Simulation summary

Formula & Space group & Theory & Median photon energy of the optical transitions [eV] \\
\hline
PbZrO$_3$ & R$\bar{3}$c, No. 167 & DFT (r2SCAN) & 6.591 \\